{"formula": "AgNCO", "sg": "P-1", "xc": "PBEsol+D3(BJ)", "volume [Å³ per atom]": 14.0}
{"formula": "Pd3Sc2Y", "sg": "P4/mmm, #123", "xc": "AM05", "remark": "doubtful: it includes the strain energy of another functional's geometry", "energy of formation [eV per atom]": -0.87}
{"formula": "NiCoW2Si2", "sg": "R-3m, #166", "xc": "vdW-DF-C09", "calculated band gap [eV]": 0.00}
{"formula": "NbTiPbBaO6", "sg": "I4/mmm, #139", "xc": "LAK", "density of states within about 0.4 eV of the Fermi level [states/eV per atom]": 0.245}
{"formula": "RhKF6", "sg": "R-3, #148", "case": "-2% (10-10) biaxial strain", "xc": "HSE", "largest spin moment on one atom [μB]": 1.356}
{"formula": "SnSi8C", "sg": "R3m, #160", "case": "pressurized to 9 GPa", "xc": "r²SCAN", "density of states within about 0.2 eV of the Fermi level [states/eV per atom]": 0.143}
{"formula": "YC", "sg": "F-43m, #216", "xc": "r²SCAN+SOC", "volume [Å³ per atom]": 20.2}
{"formula": "In4CdP4S", "sg": "R3m, #160", "case": "under biaxial strain of +2% in the (0001) plane, other dimensions fixed", "xc": "PBEsol+D3", "hole mass (harmonic mean over directions) [m_e]": 0.119}
{"formula": "thortveitite-type Mg2As2O7", "sg": "C2/m", "xc": "r²SCAN", "hole mass (harmonic mean over directions) [m_e]": 1.387, "median energy of the optical transitions [eV]": 11.20}
{"formula": "ReW8", "sg": "I4/mmm, #139", "xc": "DFT-LDA", "density of states within about 0.2 eV of the Fermi level [states/eV per atom]": 0.594}
{"formula": "IrTi5", "sg": "C2/m, #12", "xc": "r²SCAN", "energy of formation [eV per atom]": -0.38}
{"formula": "InAl5Sb2As4", "sg": "P3m1, #156", "xc": "PET-OMat-S+D3(BJ) (machine-learned potential)", "energy of formation [eV per atom]": -0.23}
{"formula": "HgPbSeTe", "sg": "Pmm2, #25", "xc": "r²SCAN", "remark": "doubtful: the gap is so narrow that the bands may be crossed or inverted", "calculated smallest direct gap [eV]": 1.087}
{"formula": "SnGaFe4Os2", "sg": "Amm2, #38", "case": "-2.4% (010) biaxial strain", "xc": "GGA-PBEsol", "longest distance from Os to its first shell of neighbours [Å]": 2.783, "strain normal to the (010) plane [%]": 2.678}
{"formula": "MnK2CsSe4", "sg": "I-42m, #121", "case": "up-up-down spin configuration", "xc": "B1WC", "calculated band gap [eV]": 1.77}
{"formula": "Na3ClBr2", "sg": "P-3m1, #164", "xc": "HSE", "density [g/cm³]": 2.877, "mean distance to the nearest neighbour [Å]": 2.925, "lattice constant a [Å]": 4.157, "lattice constant c [Å]": 10.19, "mean distance from the Na site to its 6 nearest neighbours [Å]": 2.941}